Computed values

LDA on r2SCAN+rVV10 geometries gives a freestanding (111)-oriented monoclinic HfO2 (P21/c) thin film with a thickness of 8 cation layers (4 H2O adsorbed on each surface per 49 Å² cell) (remark: not checked against measurements; sensitive to the arrangement of H) a magnitude of the difference between its faces' vacuum levels of 0.00 eV. HSE06 on r2SCAN+rVV10 geometries gives a freestanding (100)-oriented cubic fluorite CeO2 (Fm-3m) film 6 cation layers thick (4 H2O adsorbed on each surface per 29 Å² cell) (remark: not checked against measurements; some molecules are loosely bound and turn easily; sensitive to the arrangement of H) a magnitude of the difference between its faces' vacuum levels of 0.00 eV and a change in ionisation energy from the bare film (from the bulk band edge, mean of both faces) of -0.22 eV. PBEsol on r2SCAN+rVV10 geometries predicts that a free-standing (112) film of 8 cation layers cut from tetragonal (P42/nmc) Hf0.5Zr0.5O2 (indexed on a 3.6 × 3.6 × 5.2 Å cell, Hf and Zr in alternate planes, with 1 × (O replaced by NH) on each face per 37 Å² cell) (remark: not checked against measurements; it may have no barrier to the lower form; sensitive to the arrangement of H; only metastable) has a magnitude of the difference between its faces' vacuum levels of 0.61 eV. r2SCAN+rVV10 predicts that a slab model of the antipolar orthorhombic Pbca ZrO2 (100) surface (free-standing, 6 cation layers) (indexed in a 10.1 × 5.3 × 5.1 Å basis, double-sided replacement of oxygen with NH, 1 per side per 27 Å² cell) (remark: not checked against measurements; sensitive to the arrangement of H) has a magnitude of the difference between its faces' vacuum levels of 0.00 eV and a change in ionisation energy from the bare film (from the bulk band edge, mean of both faces) of -0.84 eV. LDA on r2SCAN+rVV10 geometries gives a free-standing (001) film of 6 cation layers cut from brookite (Pbca) TiO2 (indexed on a 9.2 × 5.4 × 5.1 Å cell, with 2 NH3 taken up on each face per 50 Å² cell) (remark: not checked against measurements; sensitive to the arrangement of H) a magnitude of the difference between its faces' vacuum levels of 0.01 eV. r2SCAN on r2SCAN+rVV10 geometries gives free-standing α-Al2O3 in the corundum structure (R-3c, (11-20) slab, thickness = 6 cation layers) (4 adsorbed H2O per face per 36 Å² surface unit cell, indices based on a 4.8 × 4.8 × 13.0 Å unit cell) (remark: not checked against measurements; some molecules are loosely bound and turn easily; sensitive to the arrangement of H) a magnitude of the difference between its faces' vacuum levels of 0.52 eV. r2SCAN on r2SCAN+rVV10 geometries predicts that a free-standing (01-12) film of 8 cation layers cut from α (corundum, R-3c) Ga2O3 (indexed on a 5.0 × 5.0 × 13.4 Å cell, with 3 H2O taken up on each face per 27 Å² cell) (remark: not checked against measurements; some molecules are loosely bound and turn easily; sensitive to the arrangement of H) has a magnitude of the difference between its faces' vacuum levels of 0.01 eV. r2SCAN on r2SCAN+rVV10 geometries gives a freestanding (11-20)-oriented film of wurtzite GaN (P63mc, 10 cation layers thick) (1 NH3 adsorbed on each surface per 29 Å² cell) (remark: not checked against measurements; sensitive to the arrangement of H) a magnitude of the difference between its faces' vacuum levels of 0.00 eV. r2SCAN+rVV10 predicts that a free-standing (01-11) film of 6 cation layers cut from hexagonal (P-3m1) La2O3 (indexed on a 3.9 × 3.9 × 6.1 Å cell, 2×1 cell, with 5 HF taken up on each face per 55 Å² cell) (remark: not checked against measurements; sensitive to the arrangement of H) has a magnitude of the difference between its faces' vacuum levels of 0.00 eV and a change in ionisation energy from the bare film (from the bulk band edge, mean of both faces) of 0.75 eV. LDA on r2SCAN+rVV10 geometries gives a freestanding (10-10)-oriented film of wurtzite AlN (P63mc, 6 cation layers thick) (2×1 supercell, 1 NH3 adsorbed on each surface per 31 Å² cell) (remark: not checked against measurements; sensitive to the arrangement of H) a magnitude of the difference between its faces' vacuum levels of 0.00 eV. r2SCAN on r2SCAN+rVV10 geometries gives the 4-cation-layer rutile (P42/mnm) GeO2(110) slab in vacuum (2×1 supercell, 1 H2O adsorbed on each surface per 36 Å² cell) (remark: not checked against measurements; sensitive to the arrangement of H) a magnitude of the difference between its faces' vacuum levels of 0.00 eV. PBEsol on r2SCAN+rVV10 geometries predicts that an unsupported (110) nanosheet of 10 cation layers taken from cubic rock-salt MgO (Fm-3m) (2×2 supercell, 2 HF adsorbed on each surface per 50 Å² cell) (remark: not checked against measurements; sensitive to the arrangement of H) has a magnitude of the difference between its faces' vacuum levels of 0.00 eV.